rhombohedral Li4BaBi2 (10-10) (R-3m), 5.6 Å film by LDA (remark: doubtful: it includes the strain energy of another functional's geometry) => surface energy 0.62 J/m²
rhombohedral Y8As3Te4S (R-3m), Cl_Te (site 2 of 2), 25% Cl by HSE06 => density of states within about 0.4 eV of the Fermi level 0.324 states/eV per atom
RbSnCl3 (Amm2), (010) surface, 19.0 Å film by HISS (remark: doubtful: the cells may differ in a second way, such as a distortion that only some of them made, so their differences needn't come from the stated change) => theoretical band gap 2.78 eV
monoclinic Na2MoCl5F (Cm) by LDA (remark: doubtful: it includes the strain energy of another functional's geometry) => formation energy -1.86 eV per atom
monoclinic In3NPAs (Cm), S_P (site 1 of 2), 1 in 6 by r2SCAN => substitution energy -0.37 eV
Fe (Fm-3m) by PBEsol+SOC (remark: doubtful) => density of states within about 0.4 eV of the Fermi level 1.648 states/eV per atom
tetragonal Ge2Si (101) (I4_1/amd), 3.9 Å film, hydrogen-capped by HSE06@PBE => theoretical band gap 2.74 eV
trigonal PtSeTe (P3m1), V_Te[0] (site 1 of 5), 45-atom cell, from the pure elements by r2SCAN (remark: doubtful: it includes the strain energy of another functional's geometry) => formation energy 1.54 eV
monoclinic AgCuS6 (C2/m) by TM => density of states within about 0.2 eV of the Fermi level 0.345 states/eV per atom
rhombohedral ordered GaSe0.5S0.5 (R3m), free-standing 2D crystal, 3 layers by LDA (remark: doubtful) => electron affinity 4.71 eV
orthorhombic TiSi4C5 (Imm2), Si_Ti[0], 50-atom cell by PBEsol => theoretical widest gap near the Fermi level 1.269 eV, theoretical gap between filled and empty levels 1.269 eV
cubic Ba2CdPoO6 (Fm-3m), F_O, 1 in 24 by HSE06 (remark: doubtful) => substitution energy -1.86 eV
NaSnGaF6 (P312), neutral F interstitial, 27-atom cell, from the pure elements by r2SCAN => formation energy -1.59 eV
VPtGa (I4mm), (110) surface, 3.9 Å film by HSE06 => density of states within about 0.2 eV of the Fermi level 0.647 states/eV per atom
hexagonal Mn5Ir (10-10) (P-62m), 11.3 Å film by HISS => work function 4.50 eV
SrLa4Te5 (I4/mmm), (100) surface, 9.1 Å film by HSEsol => density of states within about 0.2 eV of the Fermi level 0.525 states/eV per atom
tetragonal CaAu4Al8Si (P4mm) by HISS => density of states within about 0.4 eV of the Fermi level 0.214 states/eV per atom
hexagonal YRh2Sn (P6_3/mmc) by HSE06 => density of states within about 0.4 eV of the Fermi level 0.500 states/eV per atom
ScPt4Al3 (R-3m) by MACE-MPA-0 (machine-learned potential) => volume 15.7 Å³ per atom
Zr6PtPd (Pm-3), neutral Pd-on-Zr antisite, 32-atom cell by r2SCAN+rVV10 => density of states within about 0.4 eV of the Fermi level 0.972 states/eV per atom
monoclinic CaBiTeSeBr (C2/m) by PET-OMat-S+D3(BJ) (machine-learned potential) => transverse speed of sound in a polycrystal 1.363 km/s, elastic Debye temperature 142.5 K
Nb2Pd (P4/nmm) by r2SCAN => density of states within about 0.4 eV of the Fermi level 0.790 states/eV per atom
tetragonal FePd2Au (110) (P4/mmm), 7.8 Å film by HSE06 => density of states within about 0.2 eV of the Fermi level 0.301 states/eV per atom, spin polarisation near the Fermi level -25.47 %
Cr4Al, slab model of the (110) surface, about 9 Å thick ({310} on the underlying cubic axes), with V for the outermost Cr by HSE06 => work function 3.85 eV
triclinic BaAgF5 (P-1), O_F (site 2 of 5), 1 in 20 by HSE06 (remark: doubtful: the result may have an error that comes from the set-up or the analysis) => theoretical widest gap near the Fermi level 2.970 eV
orthorhombic Zr2PtPd (Pmn2_1) by HSE06 => theoretical band gap 0.00 eV
monoclinic K2PbSn2Se4 (C2/m) by HSE06 => theoretical band gap 1.08 eV
rhombohedral Ta2NbCo9 (0001) (R-3m), 18.5 Å film by HSE06 => theoretical band gap 0.00 eV
Fe8Sn (I4/mmm) by PET-OMat-S (machine-learned potential) (remark: without LO-TO splitting) => highest zone-center phonon 265 cm⁻¹
monoclinic Zr2Ta2MoC5 (C2/m), C_i[0], 30-atom cell by PBEsol => density of states within about 0.4 eV of the Fermi level 0.327 states/eV per atom
NbCo2Sn (Pmma), neutral Nb vacancy (14-fold site), 32-atom cell, from the pure elements by HSE06 (remark: doubtful: it includes the strain energy of another functional's geometry) => formation energy -0.64 eV
Ti3Pt2Zn (Pmma), Mg substituting for Ti (next to 6 Pt, 4 Ti and 2 Zn), 1 in 12 by HSE06 => substitution energy 0.76 eV